transition-state theory on rev-vdW-DF2//r²SCAN+rVV10 (no better than guessing on published processes) predicts that the initial uptake of HfI4 after the inhibitor (dimethylamino)trimethylsilane (100 Pa; a full layer wherever it stays) on clean copper (111) versus OH-terminated amorphous HfO2 (6.7 OH/nm²) (precursor pressure of 10 Pa) (remark: this method missed its lab check on sticking probabilities; first steps on ideal surfaces, not a film's selectivity; one patch of a glass that a learned potential made; this approach missed its lab check on selectivity; uptake on Cu(111) may be too high; uptake on HfO2 is rough) has a log10 of the uptake rate on Cu(111) over that on HfO2 (150 °C) of 9.4 and a log10 of the uptake rate on Cu(111) over that on HfO2 (250 °C) of 8.8.